Simulation summary

formula & space group & system & functional & remark & result \\
\hline
HfPTe & Immm & (010) surface plane, thickness t = 11.1 Å & PBEsol & - & work function 4.67 eV \\
RuNi$_5$Al$_6$ & Cmmm & (010) surface plane, thickness t = 6.1 Å & PBEsol & - & work function 4.87 eV \\
ordered Ta$_{0.25}$Nb$_{0.75}$Co$_2$ & P3m1 & neutral cobalt vacancy defect (site 1 of 4), supercell size: 36 atoms, reference: pure elements & r2SCAN & - & ΔE$_f$ 2.16 eV \\
Fe$_6$MnCo$_2$ & R$\bar{3}$ & - & PET-OMat-S (machine-learned potential) & - & S-wave velocity of the polycrystalline material 3.237 km s⁻¹; elastic Debye temperature θ$_D$ 475.2 K \\
Y4CuSeS2 & P2/m & Sc substituting for Y (next to 2 Cu, 3 S and 1 Se), 1 in 16 & r2SCAN+SOC & doubtful: it includes the strain energy of another functional's geometry & substitution energy E$_{sub}$ 0.45 eV \\
YbCuSb & P6$_3$/mmc & palladium dopant on a copper site, site fraction 1/8 & HSE06 & doubtful & DOS within ~0.4 eV of E$_F$ 0.242 states/eV per atom \\
ordered Pd$_3$PtZn$_{1.5}$Cd$_{0.5}$ & I4mm & - & r2SCAN & - & E$_f$ -0.39 eV atom⁻¹ \\
V2Se & P4/nmm & Br substituting for Se, 1 in 8 & r2SCAN+rVV10 & - & substitution energy E$_{sub}$ 0.81 eV \\
IrRhZn$_4$Si$_2$ & P$\bar{6}$m2 & (11$\bar{2}$0) surface plane, thickness t = 6.0 Å & r2SCAN & - & mean nearest-neighbour (NN) spacing 2.409 Å; slab thickness d between the centres of the outermost atoms 4.034 Å; shortest interatomic distance 2.220 Å \\
A15 Mo$_3$Sn & - & lead dopant on a tin site, site fraction 1/8 & HSE06 & - & DOS within ~0.4 eV of E$_F$ 0.458 states/eV per atom \\
La$_2$Ir$_4$ZnGe$_3$ & P$\bar{4}$m2 & neutral lanthanum vacancy defect, 30 atoms per supercell & PBEsol & - & DOS within ~0.4 eV of E$_F$ 0.498 states/eV per atom \\
InGa3PAs3 & R3m & neutral P-on-Ga antisite (site 2 of 3), 32-atom cell & r2SCAN & - & average displacement of first-nearest-neighbor atoms away from the defect site -0.007 Å; maximum host-atom displacement 0.117 Å \\
Ga$_5$AlN$_6$ & C222 & neutral interstitial nitrogen, supercell size: 24 atoms, reference: pure elements & r2SCAN & - & ΔE$_f$ 4.85 eV \\
Co$_4$PtNi$_4$ & I4/mmm & - & PBEsol & - & softest optical mode frequency at q = 0 (negative if unstable) 145.3 cm-1 \\
Au3CuGa2 & Pmmn & (001) surface, 10.8 Å film & AM05 & - & work function 4.31 eV \\
TiTaAl$_4$ & Cmcm & (010) surface plane, thickness t = 12.2 Å & MACE-MPA-0 (machine-learned potential) & - & specific surface energy 1.88 J/m2 \\